DFT results

Crystal	Symmetry	Case	Functional	Remark	Formation enthalpy [eV]
tetragonal Ca₂AgZn₄Ge₃	#115	neutral Ca vacancy, 30-atom supercell, elemental reference states	r²SCAN	doubtful: it includes the strain energy of another functional's geometry	2.93
trigonal MgZn₃S₂Te₂	#156	neutral Te vacancy (site 1 of 4), 48-atom supercell, elemental reference states	PET-OMat-S (machine-learned potential)	-	2.82